Computed values

Nb$_2$CN [Imm2, No. 44], neutral N monovacancy, calculated in a cell of 32 atoms by GGA-PBE -> average displacement of first-nearest-neighbor atoms away from the defect site 0.043 Å, maximum host-atom displacement 0.047 Å
AlCuNi [I4mm, No. 107], (110) facet, 8.2 Å thin film by MACE-MPA-0 (machine-learned potential) -> surface energy per unit area 1.40 J m⁻²
SnCa [Cmcm, No. 63], (100) facet, 7.2 Å thin film by GGA-PBE -> work function φ 3.44 eV
B1 aluminum nitride, (110) facet, 4.3 Å thin film by GGA-PBE -> IP 4.38 eV; vs experiment: AlN (P63mc): ionisation energy = 9.5 eV (air-exposed epitaxial film, unchanged after sputter and anneal, synchrotron ARUPS)
Sn$_2$CuPt [P-3m1, No. 164], (10-10) facet, 10.6 Å thin film by DFT-LDA -> N(E) within ~0.2 eV of E$_F$ 0.473 states/eV per atom
Si3GeSn2 [Imm2] by GGA-PBE -> formation energy from the elements 0.13 eV/atom
NiClI [R3m, No. 160], atomically thin sheet, N = 2 layers by optB88-vdW -> cleaving energy 0.42 J m⁻²
Ag$_2$Au$_3$, slab cut parallel to the (001) plane, t$_{film}$ ≈ 7 Å, surface ∥ parent {110}_cubic, outermost Ag → Cu by GGA-PBE -> work function φ 4.43 eV
Si$_7$C [R3, No. 146] by GFN1-xTB (tight binding) -> N(E) within ~0.4 eV of E$_F$ 0.218 states/eV per atom, ΔH$_{mix}$ from the Ia-3 end members Si and C 57.73 meV per atom
ordered Hf$_{0.5}$Zr$_{0.5}$SSe [Cm, No. 8] by PBE+D3(BJ) -> hole conductivity effective mass (directional harmonic mean) 0.292 m0
ordered Mg$_{0.5}$Cd$_{0.5}$Cr$_2$Se$_4$ [F-43m, No. 216] by GGA-PBEsol -> G$_{VRH}$ 25.01 GPa, polycrystalline Young's modulus (Hill) 67.47 GPa, ω$_{max}$(Γ) of the simulation cell 293.8 cm^-1, largest local spin magnetic moment μ$_{spin}$ 2.800 μ_B, mixing energy relative to CdCr$_2$Se$_4$ and MgCr$_2$Se$_4$ in the Fd-3m structure -0.195 meV per atom, polycrystalline Poisson's ratio ν (Hill average) 0.349
GeSiCSn [P3m1, No. 156], (11-20) facet, 5.6 Å thin film by DFT-LDA -> N(E) within ~0.2 eV of E$_F$ 0.437 states/eV per atom
WMo3SSe7 [P3m1], Bi substituting for Se (site 1 of 7), 1 in 21 by PBE+D3(BJ) -> a 3.259 Å, length of lattice vector c 25.68 Å, average of the 3 shortest interatomic distances from the doping site 2.882 Å, relative change in volume per atom 1.241 %
MnTaSi$_4$ [C2/m, No. 12], (100) facet, 15.6 Å thin film by GGA-PBEsol -> N(E) within ~0.2 eV of E$_F$ 0.426 states/eV per atom, spin polarisation of the electronic states near the Fermi level 3.59 %, largest local spin magnetic moment μ$_{spin}$ 1.505 μ_B
Sn$_2$AgCo [Pmn2$_1$, No. 31], (100) facet, 5.8 Å thin film by r²SCAN -> work function φ 4.21 eV
WC-type molybdenum monocarbide, (11-20) facet, 5.8 Å thin film by GGA-PBEsol -> surface energy per unit area 3.74 J m⁻²
MoNbSe$_2$Te$_2$ [P-6m2, No. 187], neutral Nb monovacancy, 24-atom simulation cell, with respect to the elemental phases by rev-vdW-DF2 -> defect formation enthalpy ΔH$_f$ 4.29 eV
Mo$_5$Ti$_2$ [C2/m, No. 12] by MACE-MPA-0 (machine-learned potential) (remark: without LO-TO splitting) -> highest optical phonon frequency at Γ 273 cm^-1
monoclinic Ga2S3 [Cc], (010) surface, 6.3 Å film by DFT-LDA -> IP 6.57 eV
Si$_5$C$_3$SnGe [Cm, No. 8] by PET-OMat-S (machine-learned potential) -> formation energy from the elements 0.26 eV/atom
Sn$_2$SbCl [R-3m, No. 166], (11-20) facet, 4.5 Å thin film by PET-OMAD-S (machine-learned potential) -> surface energy per unit area 0.30 J m⁻²
W$_3$TaS$_8$ [Cm, No. 8], atomically thin sheet, 1 layer thick by PBE+D3(BJ) -> work function φ 5.68 eV
VNb$_3$ [Pmma, No. 51], (100) facet, 4.8 Å thin film by GGA-PBE (remark: doubtful: it includes the strain energy of another functional's geometry) -> surface energy per unit area 2.24 J m⁻²
ordered PbGeSe$_{1.5}$Te$_{1.5}$ [Cm, No. 8] by optB88-vdW -> computed band-gap energy 0.00 eV
MgTi [Pm-3m, No. 221], (110) facet, 11.8 Å thin film by GGA-PBE -> N(E) within ~0.2 eV of E$_F$ 1.484 states/eV per atom
hafnium orthosilicate [Cmmm, No. 65], (010) facet, 9.8 Å thin film by HSE06@PBE -> electron affinity 5.08 eV
Ti$_2$ZrPb$_3$O$_9$ [Pm, No. 6], Hf-for-Ti substitution (5-fold site), 1 in every 4 substituted by HSE -> computed widest gap in the density of states around E$_F$ 3.458 eV, computed ε(lowest unoccupied) − ε(highest occupied) 3.458 eV
CuCa$_2$O$_2$Br$_2$ [I4/mmm, No. 139], atomically thin sheet, 1 layer thick by r2SCAN+D3(BJ) -> work function φ 5.49 eV
MoSSe [P-3m1, No. 164], atomically thin sheet, N = 3 layers by vdW-DF-cx (remark: doubtful) -> electron affinity 4.40 eV
Mo$_3$Se$_4$ [R-3m, No. 166], atomically thin sheet, N = 2 layers by PBE+D3(BJ) -> mean nearest-neighbour (NN) spacing 2.535 Å, out-of-plane distance between the outermost atoms 25.92 Å, mean interlayer distance 14.55 Å
NiCoFe$_2$ [Pmmm, No. 47], (110) facet, 6.2 Å thin film by GGA-PBEsol -> work function φ 4.78 eV
ferroelectric LN, (11-20) facet, 5.1 Å thin film by HSE06@PBE -> electron affinity 1.95 eV; vs experiment: LiNbO3 (R3c): electron affinity = 1.5 eV